compound	space group	functional	result
SrHfPd$_{2}$	P4/mmm	HSEsol	electronic DOS in a window of about ±0.2 eV centered on the Fermi energy 0.493 states/eV per atom; average Fermi velocity 5.246 10⁵ m/s
Mg2CdZn3Te6	P3m1	BLYP	volume per atom 34.5 Å3/atom